Simulation summary

c-In2O3, point defect Br_O, charge +2, spin 1/2, about C1 symmetry, nucleus: Br with 1 O at 2.36 Å and 4 In at 2.48 to 2.97 Å, part of the defect, 2.36 Å from the atom with the most spin by r²SCAN on HSE06 geometries → eQV_zz/h for the bromine-79 nucleus 175 MHz, Voronoi atomic spin population ρ 0.215 electrons